First-principles data

Compound	Symmetry	Case	Functional	Remark	Result	lab value
Sr5N2S2	C2/m, #12	-	r2SCAN+SOC	-	average electron effective mass 0.32 m0	-
La2Al2Se3S	Pm	-	DFT (PBEsol)	doubtful	static dielectric constant κ 32.7	-
zinc selenide (ZnSe)	-	+3.6% shear strain between [110] and [001]	vdW-DF3-opt1	-	calculated direct band gap 1.024 eV	unstrained ZnSe (zincblende, F-43m): band gap 2.7 eV (298 K)
AuSbSe2	R-3m	-	DFT (PBEsol)	-	average volume per atom 30.0 Å3/atom	-
RbScMgBr6 (rubidium scandium magnesium bromide)	P312, #149	-	DFT (PBEsol)	doubtful	average electron effective mass 2.65 m0	-
SnGe3S8	P1	-	hybrid DFT (HSE06)	-	calculated VBM–CBM gap 3.21 eV	-
Zr2TiS5Se	Cm, #8	-	rVV10	-	formation energy from the elements -1.54 eV atom⁻¹	-
BaSrCa2N8 (barium strontium calcium nitride)	P2, #3	-	HSE03	-	electronic DOS in a window of about ±0.4 eV centered on the Fermi energy 0.391 states/eV per atom; largest normal-mode wavenumber at the simulation cell's Brillouin-zone center 1669 1/cm	-
LaWO4	Cmmm	-	PET-OMat-S (machine-learned potential)	-	average volume per atom 15.0 Å3/atom	-
Na3LiH4S4	P1, #1	-	DFT (r2SCAN)	doubtful	directionally averaged hole effective mass (harmonic mean) 1.500 m0	-
intermetallic TaTiMo2	Cmmm, #65	on the lattice of TaWMo2	r2SCAN+D3(BJ)-ATM	-	electronic DOS in a window of about ±0.2 eV centered on the Fermi energy 1.088 states/eV per atom; ⟨v_F⟩ 4.081 10⁵ m/s	-
Mn2GaGe (manganese gallium germanide)	Fm-3m, #225	-	DFT (PBEsol)	-	Debye temperature derived from elastic moduli 361.9 K	-
NaMgAt3	P63/mmc, #194	at 3 GPa	hybrid DFT (HSE06)	-	calculated direct band gap 2.099 eV	-
Sr3S2Se	P-3m1	on the lattice of Ba3S2Se	WC	-	calculated VBM–CBM gap 2.44 eV	-
intermetallic ScAu4Zn3	P4/mmm, #123	-	DFT (r2SCAN)	-	electronic DOS in a window of about ±0.2 eV centered on the Fermi energy 0.320 states/eV per atom	-
Zn2PBr	I-42d, #122	-1.5% uniaxial strain along [001], other dimensions held	DFT (r2SCAN)	-	lowest optical-branch frequency at the BZ center (negative for an imaginary mode) 44.46 1/cm; mean clamped-ion dielectric constant 5.850; direction-averaged n(0) 2.419; Δn (n_e − n_o) 0.027	-